Formula; System; Method; Remark; Result
amorphous LaAlO3; As on Al's site, mean over sites; HSE06 hybrid DFT; "this method missed its lab check; a learned potential made the glass; only 1 of 6 sites gave a value"; "vertical defect level above E_v, charge state +2 to +1 5.03 eV; +2 → +1 charge transition level below the conduction band bottom, atoms fixed in the relaxed structure of charge state +2 0.17 eV; vertical defect level above E_v, charge state 0 to -1 5.87 eV; 0 → -1 charge transition level below the conduction band bottom, atoms fixed in the relaxed structure of charge state 0 -0.54 eV"
amorphous ZrSiO4; P on Si's site, mean over sites; HSE06 hybrid DFT; "this method missed its lab check; a learned potential made the glass"; "vertical defect level above E_v, charge state -1 to 0 1.06 eV; -1 → 0 charge transition level below the conduction band bottom, atoms fixed in the relaxed structure of charge state -1 4.51 eV"
amorphous Zr₁₈.₁₈Al₁₈.₁₈O₆₃.₆₄; C on the Al site, arithmetic mean over sites; HSE06 hybrid DFT; "this method missed its lab check; a learned potential made the glass; only 3 of 6 sites gave a value"; "vertical defect level above E_v, charge state -1 to 0 0.64 eV; -1 → 0 charge transition level below the conduction band bottom, atoms fixed in the relaxed structure of charge state -1 4.71 eV"
amorphous Hf₁₂.₅Al₂₅O₆₂.₅; Ni on the Al site, arithmetic mean over sites; HSE06 hybrid DFT; "this method missed its lab check; a learned potential made the glass"; "vertical defect level above E_v, charge state +1 to 0 2.14 eV; +1 → 0 charge transition level below the conduction band bottom, atoms fixed in the relaxed structure of charge state +1 3.54 eV; vertical defect level above E_v, charge state 0 to -1 3.36 eV; 0 → -1 charge transition level below the conduction band bottom, atoms fixed in the relaxed structure of charge state 0 2.37 eV; vertical defect level above E_v, charge state -1 to 0 0.57 eV; -1 → 0 charge transition level below the conduction band bottom, atoms fixed in the relaxed structure of charge state -1 5.16 eV"